* bare monoclinic HfO2(-111), Cl atom (in Cl2P; bonded to P, and to Hf of the surface; one of 2 alike) of reacted PCl3 (split into Cl2P (on Hf and O) and Cl (on Hf)), coverage 0.76 per nm²: r2SCAN ΔSCF on r2SCAN+rVV10 geometries (remark: not checked against measurements; other products may be lower) E$_{B}$(Cl 2p3/2) − E$_{B}$(Cl 2p3/2, Cl bonded to P in PCl$_{3}$ gas) -1.47 eV, Cl 2p3/2 BE shift, initial-state part (reference: Cl bonded to P in gas-phase PCl$_{3}$) -0.02 eV, electronic relaxation part of the chlorine 2p3/2 XPS shift, referenced to Cl attached to P in PCl$_{3}$ vapour -1.45 eV
* bare W(110), Cl atom (in Cl3W; bonded to W, and to 2 W of the surface) of the adsorbed product of the step WCl4* → WCl3* + Cl* (earlier: WCl5 dissociates at its bond to Cl), coverage 0.88 per nm²: r2SCAN ΔSCF on r2SCAN+rVV10 geometries (remark: not checked against measurements; the product may have lower forms) Cl 2p3/2 BE shift (after adding the work function of the surface without adsorbates, reference: Cl attached to H in HCl vapor) -2.98 eV, Cl 2p3/2 BE shift, initial-state part (adsorbate-free surface WF added, reference: Cl bonded to H in gas-phase HCl) 1.43 eV, Cl 2p3/2 BE shift due to final-state effects, referenced to Cl bound to H in HCl vapor (WF of the adsorbate-free surface added to the BE) -4.41 eV
* partially F-terminated AlN(0001) (three F to every four top Al atoms), Cl atom (bonded to Si, and to Al of the surface; Cl-Si 2.34 Å, Cl-surface Al 2.33 Å; one of 2 alike) of intact adsorbed SiCl4, 1.00 nm⁻² coverage: PBEsol ΔSCF on r2SCAN+rVV10 geometries (remark: not checked against measurements; the slab has an unscreened polarization field; at best metastable, as a reacted form is lower; a bond of the surface opens) E$_{B}$(Cl 2p3/2) − E$_{B}$(Cl 2p3/2, Cl bonded to Si in SiCl$_{4}$ gas) -0.69 eV
* uncovered, distorted (100) face of TaN in its cubic phase, Cl atom (bonded to Si, and to Ta of the surface; Cl-Si 2.50 Å, Cl-surface Ta 2.52 Å; one of 3 alike) of intact adsorbed Si2Cl6, 0.65 nm⁻² coverage: r2SCAN ΔSCF on r2SCAN+rVV10 geometries (remark: not checked against measurements; the thin slab distorts; the surface is metastable, as it has a lower form; partly dissociated, with a bond stretched by over 18%; the slab is probably too thin, so it may be 0.4 eV off) Cl 2p3/2 BE shift (after adding the work function of the surface without adsorbates, reference: Cl attached to Si in Si$_{2}$Cl$_{6}$ vapor) -4.12 eV, Cl 2p3/2 BE shift, initial-state part (adsorbate-free surface WF added, reference: Cl bonded to Si in gas-phase Si$_{2}$Cl$_{6}$) -1.58 eV, Cl 2p3/2 BE shift due to final-state effects, referenced to Cl bound to Si in Si$_{2}$Cl$_{6}$ vapor (WF of the adsorbate-free surface added to the BE) -2.54 eV
* adsorbate-free CoSi$_{2}$(111) cut to expose an intact Si-Co-Si sandwich layer, Cl atom (in Cl5W; bonded to W; Cl-W 2.27 Å; one of 2 alike) of reacted WCl6 (split into Cl5W (on Co and Si) and Cl (on Si)), 0.91 nm⁻² coverage: RPBE ΔSCF on r2SCAN+rVV10 geometries (remark: not checked against measurements; other products may be lower) Cl 2p3/2 BE shift (after adding the work function of the surface without adsorbates, reference: Cl attached to W in WCl$_{6}$ vapor) -2.46 eV
* clean Au(111), Cl atom (bonded to 3 Au of the surface) of the adsorbed product of the step MoCl5 → MoCl4* + Cl*, 0.86 nm⁻² coverage: RPBE ΔSCF on r2SCAN+rVV10 geometries (remark: not checked against measurements; the real surface's full reconstruction is left out; the product may have lower forms) Cl 2p3/2 BE shift (after adding the work function of the surface without adsorbates, reference: Cl attached to H in HCl vapor) -4.94 eV
* clean diamond(100)-(2×1) surface with symmetric dimers, Cl atom (bonded to Hf, and to C of the surface) of intact adsorbed HfCl4, 0.99 nm⁻² coverage: r2SCAN ΔSCF on r2SCAN+rVV10 geometries (remark: not checked against measurements; a lower magnetic state wasn't used) E$_{B}$(Cl 2p3/2) − E$_{B}$(Cl 2p3/2, Cl bonded to Hf in HfCl$_{4}$ gas) -0.33 eV, Cl 2p3/2 BE shift, initial-state part (reference: Cl bonded to Hf in gas-phase HfCl$_{4}$) 1.44 eV, electronic relaxation part of the chlorine 2p3/2 XPS shift, referenced to Cl attached to Hf in HfCl$_{4}$ vapour -1.77 eV
* clean GaAs(110), Cl atom (bonded to Ga of the surface) of the adsorbed product of the step TiCl4 → TiCl3* + Cl*, 0.74 nm⁻² coverage: HSE06 ΔSCF on r2SCAN+rVV10 geometries (remark: not checked against measurements; the product may have lower forms) E$_{B}$(Cl 2p3/2) − E$_{B}$(Cl 2p3/2, Cl bonded to Ti in TiCl$_{4}$ gas) -3.25 eV
* hydroxylated wurtzite ZnO(0001) with a bridging OH density of 5.6 × 10¹⁴ cm⁻², Cl atom (bonded to Hf, and to Zn of the surface; one of 3 alike) of intact adsorbed HfCl4, 0.92 nm⁻² coverage: r2SCAN ΔSCF on r2SCAN+rVV10 geometries (remark: not checked against measurements; the slab has an unscreened polarization field; a bond of the surface opens) E$_{B}$(Cl 2p3/2) − E$_{B}$(Cl 2p3/2, Cl bonded to Hf in HfCl$_{4}$ gas) -3.69 eV, Cl 2p3/2 BE shift, initial-state part (reference: Cl bonded to Hf in gas-phase HfCl$_{4}$) -2.33 eV, electronic relaxation part of the chlorine 2p3/2 XPS shift, referenced to Cl attached to Hf in HfCl$_{4}$ vapour -1.36 eV
* bare Ru(0001), Cl atom (bonded to Nb, and to Ru of the surface; one of 2 alike) of intact adsorbed NbCl5, coverage 0.99 per nm²: PBEsol ΔSCF on r2SCAN+rVV10 geometries (remark: not checked against measurements) ΔE$_{B}$(Cl 2p3/2) + Φ(adsorbate-free surface), relative to the average over 5 Cl bonded to Nb in gaseous NbCl$_{5}$ -1.80 eV
* clean Ta(110), Cl atom (bonded to 3 Ta of the surface; one of 3 alike) of reacted WCl5 (split into ClW (on Ta) and 4 × Cl (on Ta)), 0.81 nm⁻² coverage: PBEsol ΔSCF on r2SCAN+rVV10 geometries (remark: not checked against measurements; other products may be lower) Cl 2p3/2 BE shift (after adding the work function of the surface without adsorbates, reference: Cl attached to H in HCl vapor) -2.86 eV
* clean Rh(111), Cl atom (in Cl3W; bonded to W) of the adsorbed product of the step WCl4* → WCl3* + Cl* (earlier: WCl5 dissociates at its bond to Cl), 1.01 nm⁻² coverage: RPBE ΔSCF on r2SCAN+rVV10 geometries (remark: not checked against measurements; the product may have lower forms) Cl 2p3/2 BE shift (after adding the work function of the surface without adsorbates, reference: Cl attached to H in HCl vapor) -4.31 eV
* α-cristobalite SiO$_{2}$(101) with 4.9 Q³ silanols/nm², Cl atom (in Cl2H2O2W; bonded to W; accepting an H bond from O) of the adsorbed product of the step O-WCl3(OH)* + H2O → O-WCl2(OH)2* + HCl (earlier: WCl5 binds at O-H and loses Cl as HCl, then H2O replaces the grafted group's Cl with OH, releasing HCl), 0.61 nm⁻² coverage: PBEsol ΔSCF on r2SCAN+rVV10 geometries (remark: not checked against measurements; the product may have lower forms) E$_{B}$(Cl 2p3/2) − E$_{B}$(Cl 2p3/2, Cl bonded to H in HCl gas) -3.14 eV
* clean Al(111), Cl atom (in AlCl2; bonded to Al, and to Al of the surface) of the adsorbed product of the step AlCl3 → AlCl2* + Cl*, 0.91 nm⁻² coverage: PBEsol ΔSCF on r2SCAN+rVV10 geometries (remark: not checked against measurements; the product may have lower forms) Cl 2p3/2 BE shift (after adding the work function of the surface without adsorbates, reference: Cl attached to Al in AlCl$_{3}$ vapor) -3.19 eV
* p(2×2)-O/Ir(111) (0.25 ML, fcc hollow), Cl atom (bonded to Ir of the surface) of reacted MoCl5 (split into Cl4Mo (on Ir and O) and Cl (on Ir)), 0.98 nm⁻² coverage: RPBE ΔSCF on r2SCAN+rVV10 geometries (remark: not checked against measurements; other products may be lower) Cl 2p3/2 BE shift (after adding the work function of the surface without adsorbates, reference: Cl attached to H in HCl vapor) -4.99 eV
* amorphous Al2O3 with 7.2 OH per nm², Cl atom (bonded to Mo) of intact adsorbed MoCl5, coverage 0.90 per nm²: r2SCAN ΔSCF on r2SCAN+rVV10 geometries (remark: not checked against measurements; one small patch, and a learned potential made the glass; the surface is metastable, as it has a lower form; less sure, as electrons probably drifted into a level that the hole pulls down) E$_{B}$(Cl 2p3/2) − E$_{B}$(Cl 2p3/2, Cl bonded to H in HCl gas) -3.04 eV, electronic relaxation part of the chlorine 2p3/2 XPS shift, referenced to Cl attached to H in HCl vapour -3.19 eV
* bare Co(0001), Cl atom (bonded to Ti, and to Co of the surface; one of 2 alike) of intact adsorbed TiCl4, coverage 1.19 per nm²: RPBE ΔSCF on r2SCAN+rVV10 geometries (remark: not checked against measurements) Cl 2p3/2 BE shift (after adding the work function of the surface without adsorbates, reference: Cl attached to Ti in TiCl$_{4}$ vapor) -2.72 eV
* bare hexagonal La2O3(0001), Cl atom (bonded to 2 La of the surface) of reacted Si2Cl6 (split into Cl4Si2 (on La and O) and 2 × Cl (on La)), coverage 0.83 per nm²: HSE06 ΔSCF on r2SCAN+rVV10 geometries (remark: not checked against measurements; other products may be lower; a little less sure, as it converged slowly) E$_{B}$(Cl 2p3/2) − E$_{B}$(Cl 2p3/2, Cl bonded to Si in Si$_{2}$Cl$_{6}$ gas) -4.28 eV
* clean NiSi(010) slab (Miller indices referred to the Pnma cell with b shortest), Cl atom (bonded to W) of intact adsorbed WCl5, 0.89 nm⁻² coverage: PBEsol ΔSCF on r2SCAN+rVV10 geometries (remark: not checked against measurements; the thin slab distorts; the surface is metastable, as it has a lower form; at best metastable, as a reacted form is lower; a charge-transfer final state, so the main line may lie higher) Cl 2p3/2 BE shift (after adding the work function of the surface without adsorbates, reference: Cl attached to H in HCl vapor) -4.80 eV
* clean Pt(111), Cl atom (in Cl3Si; bonded to Si; one of 3 alike) of reacted Si2Cl6 (split into Cl3Si (on Pt), Cl2Si (on Pt) and Cl (on Pt)), 0.94 nm⁻² coverage: PBEsol ΔSCF on r2SCAN+rVV10 geometries (remark: not checked against measurements; other products may be lower) Cl 2p3/2 BE shift (after adding the work function of the surface without adsorbates, reference: Cl attached to Si in Si$_{2}$Cl$_{6}$ vapor) -1.86 eV
* clean Pd(111), Cl atom (bonded to 3 Pd of the surface; one of 2 alike) of reacted Si2Cl6 (split into Cl3Si (on Pd), 2 × Cl (on Pd) and ClSi (on Pd)), 0.95 nm⁻² coverage: PBEsol ΔSCF on r2SCAN+rVV10 geometries (remark: not checked against measurements; other products may be lower) Cl 2p3/2 BE shift (after adding the work function of the surface without adsorbates, reference: Cl attached to Si in Si$_{2}$Cl$_{6}$ vapor) -2.99 eV
* amorphous InGaZnO4 with 6.9 OH per nm², Cl atom (in BClHO; bonded to B; accepting an H bond from O) of the adsorbed product of the step O-BCl2* + H2O → O-BCl(OH)* + HCl (earlier: BCl3 binds at O-H and loses Cl as HCl), coverage 0.86 per nm²: HSE06 ΔSCF on r2SCAN+rVV10 geometries (remark: not checked against measurements; one small patch, and a learned potential made the glass; the surface is metastable, as it has a lower form; the product may have lower forms) E$_{B}$(Cl 2p3/2) − E$_{B}$(Cl 2p3/2, Cl bonded to B in BCl$_{3}$ gas) -2.55 eV
* TiO$_{2}$(101) (anatase, clean surface), Cl atom (bonded to Ta; 4.2 Å above the adsorbate-free surface's top heavy atom) of intact adsorbed TaCl5, 0.86 nm⁻² coverage: HSE06 ΔSCF on r2SCAN+rVV10 geometries (remark: not checked against measurements) core-level Cl 2p3/2 binding-energy shift relative to Cl bonded to Ta in gaseous TaCl$_{5}$, a mean over 5 such atoms -2.08 eV
* bare Ge(100), with buckled dimers (p(2×2)), Cl atom (bonded to Al, and to Ge of the surface) of intact adsorbed AlMe2Cl, coverage 0.78 per nm²: PBEsol ΔSCF on r2SCAN+rVV10 geometries (remark: not checked against measurements; at best metastable, as a reacted form is lower) ΔE$_{B}$(Cl 2p3/2) relative to gaseous Me2AlCl, Cl bonded to Al -1.59 eV
* β-Si$_{3}$N$_{4}$(0001) termination carrying 6.0 NH$_{2}$ + 6.0 NH per nm², Cl atom (bonded to Ta) of intact adsorbed TaCl5, 0.67 nm⁻² coverage: r2SCAN ΔSCF on r2SCAN+rVV10 geometries (remark: not checked against measurements; a bond of the surface opens) core-level Cl 2p3/2 binding-energy shift relative to Cl bonded to Ta in gaseous TaCl$_{5}$, a mean over 5 such atoms -4.53 eV, ΔE$_{IS}$(Cl 2p3/2) relative to Cl bonded to Ta in gaseous TaCl$_{5}$, averaged over 5 such Cl atoms -3.51 eV, final-state (screening) contribution to the Cl 2p3/2 binding-energy shift relative to Cl bonded to Ta in gaseous TaCl$_{5}$, averaged over 5 such atoms -1.02 eV
* a-Si$_{2}$N$_{2}$O with 1.7 NH$_{2}$/nm², 3.4 OH/nm² and 3.4 NH/nm², Cl atom (bonded to Al; accepting an H bond from N; one of 3 alike) of intact adsorbed AlCl3, 0.85 nm⁻² coverage: r2SCAN ΔSCF on r2SCAN+rVV10 geometries (remark: not checked against measurements; one small patch, and a learned potential made the glass; the surface is metastable, as it has a lower form; a bond of the surface opens) E$_{B}$(Cl 2p3/2) − E$_{B}$(Cl 2p3/2, Cl bonded to Al in AlCl$_{3}$ gas) -3.18 eV, Cl 2p3/2 BE shift, initial-state part (reference: Cl bonded to Al in gas-phase AlCl$_{3}$) -2.28 eV, electronic relaxation part of the chlorine 2p3/2 XPS shift, referenced to Cl attached to Al in AlCl$_{3}$ vapour -0.90 eV
* clean Mo(110), Cl atom (bonded to 3 Mo of the surface; one of 4 alike) of reacted GeCl4 (split into Ge (on Mo) and 4 × Cl (on Mo)), 0.89 nm⁻² coverage: r2SCAN ΔSCF on r2SCAN+rVV10 geometries (remark: not checked against measurements; other products may be lower) Cl 2p3/2 BE shift (after adding the work function of the surface without adsorbates, reference: Cl attached to Ge in GeCl$_{4}$ vapor) -2.60 eV, Cl 2p3/2 BE shift, initial-state part (adsorbate-free surface WF added, reference: Cl bonded to Ge in gas-phase GeCl$_{4}$) 0.36 eV, Cl 2p3/2 BE shift due to final-state effects, referenced to Cl bound to Ge in GeCl$_{4}$ vapor (WF of the adsorbate-free surface added to the BE) -2.96 eV
* TiN(111) with a full NH adlayer extending the nitrogen sublattice, Cl atom (bonded to Al; accepting 2 H bonds from N) of intact adsorbed AlMe2Cl, 1.08 nm⁻² coverage: PBEsol ΔSCF on r2SCAN+rVV10 geometries (remark: not checked against measurements; an idealized termination; a bond of the surface opens; the hole is probably overscreened in this small cell) core-level Cl 2p3/2 binding-energy shift (relative to Cl bonded to Al in gaseous AlMe2Cl, after adding the adsorbate-free surface's work function) -4.01 eV
* clean Cu(111), Cl atom (in Cl3Mo; bonded to Mo, and to Cu of the surface; one of 2 alike) of the adsorbed product of the step MoCl4* → MoCl3* + Cl* (earlier: MoCl5 dissociates at its bond to Cl), 1.14 nm⁻² coverage: RPBE ΔSCF on r2SCAN+rVV10 geometries (remark: not checked against measurements; the product may have lower forms) Cl 2p3/2 BE shift (after adding the work function of the surface without adsorbates, reference: Cl attached to H in HCl vapor) -4.29 eV
* fluorinated β-Ga$_{2}$O$_{3}$(010) with 2.9 terminal F and 8.7 μ-F per nm², Cl atom (bonded to 2 Ga of the surface) of reacted SiMe3Cl (split into C3H9Si (on F) and Cl (on Ga)), 0.73 nm⁻² coverage: r2SCAN ΔSCF on r2SCAN+rVV10 geometries (remark: not checked against measurements; the surface is metastable, as it has a lower form; other products may be lower) core-level shift (CLS) of Cl 2p3/2 with respect to Cl bound to Si in the free chlorotrimethylsilane molecule 1.31 eV, initial-state part of the Cl 2p3/2 shift (relative to Cl bonded to Si in gaseous SiMe3Cl) 2.81 eV, final-state (screening) part of the Cl 2p3/2 shift (relative to Cl bonded to Si in gaseous SiMe3Cl) -1.50 eV